Simulation summary

formula & space group & system & method & remark & result \\
\hline
beta-molybdenum digermanide & No. 139 & Fe_Ge center, 1 in 18 & HSE06 hybrid DFT & - & near-Fermi-level density of states (DOS, window half-width ≈ 0.4 eV) 0.201 states/eV per atom; spin polarization near the Fermi level 9.48 %; net spin magnetization integrated over the cell 4.889 μB; maximum site-projected spin moment 3.630 μB \\
scheelite-type europium orthovanadate(001) surface & - & 5.7 Å film & GGA-PBEsol & - & magnetic moment 1.00 μB per atom \\
Rb₂Te₅ & No. 12 & - & GGA-PBEsol & - & atomic volume 37.8 Å³ per atom \\
BaMgPt2Al & I-4m2 & (100) surface, 8.6 Å film & PET-OMAD-S (machine-learned potential) & - & specific surface energy 0.94 J/m² \\
InAl4As3Sb2 & C2 & - & PET-OMat-S (machine-learned potential) & without LO-TO splitting & highest-frequency Γ mode without LO–TO splitting 331 cm-1 \\
AuIrMg₄Ru₂ & No. 12 & - & optB88-vdW & doubtful: the average over energy may be far from the value at the Fermi level itself, and can even change the other way & near-Fermi-level density of states (DOS, window half-width ≈ 0.4 eV) 0.975 states/eV per atom \\
ordered Sn₀.₅Ge₀.₅ & No. 160 & - & rev-vdW-DF2 & - & near-Fermi-level density of states (DOS, window half-width ≈ 0.4 eV) 0.099 states/eV per atom \\
Al₃As₅Ga₃P & No. 1 & Ga_Al⁰ center (site 2 of 3), 24-atom cell & HSE06 hybrid DFT & - & computed maximum gap around the Fermi energy 2.007 eV; computed energy of the lowest unoccupied state relative to the highest occupied state 2.007 eV \\
ordered Sn₀.₅Ge₀.₅Se & - & isolated sheet & r2SCAN meta-GGA & - & VBM depth below vacuum 4.33 eV \\
C₂F₆SiTi₆ & No. 162 & - & rev-vdW-DF2 & doubtful: the cell and its end members may not have kept one structure & formation energy referenced to the P3̄m1 phases of Ti₂CF₂ and Ti₂SiF₂ 129.8 meV per atom \\
Hg₂Yb(112̄0) surface & No. 191 & 9.7 Å film & r2SCAN meta-GGA & - & mean nearest-neighbour distance 2.999 Å; film thickness (nucleus to nucleus) 7.842 Å; minimum nearest-neighbour distance 2.806 Å \\
TaW3S5Se3 & P1 & neutral Se vacancy (site 1 of 3), 24-atom cell & r²SCAN+D3(BJ) & - & average outward movement of the atoms coordinating the defect site -0.059 Å; largest host-atom relaxation distance 0.085 Å \\
As₃Cd₃PbSb₃Sn₂ & No. 8 & - & HSE06 hybrid DFT & - & near-Fermi-level density of states (DOS, window half-width ≈ 0.4 eV) 0.064 states/eV per atom; formation energy referenced to the R3m phases of CdSnAsSb and CdPbAsSb -0.673 meV per atom \\
AgCu₂(112̄0) surface & No. 164 & 5.4 Å film & HSE06 hybrid DFT & - & workfunction 4.09 eV \\
KNi₂P₂Sb₂ & No. 71 & - & r2SCAN meta-GGA & - & lattice parameter a 6.297 Å; cell length b 6.876 Å; lattice parameter c 7.218 Å; ρ_calc 4.909 g/cm3; mean nearest-neighbour distance 2.462 Å; minimum nearest-neighbour distance 2.146 Å \\
Ba₅Bi₂O₂ & No. 12 & - & MACE-MPA-0+D3(BJ) (machine-learned potential) & - & modulus of rigidity (Hill average) 13.04 GPa; modulus of elasticity (Hill average) 33.08 GPa; Poisson's ratio (Voigt–Reuss–Hill average) 0.269; vL (polycrystal) 2.608 km s⁻¹; speed of sound (shear waves, polycrystal) 1.467 km s⁻¹; Debye temperature derived from elastic moduli 149.1 K \\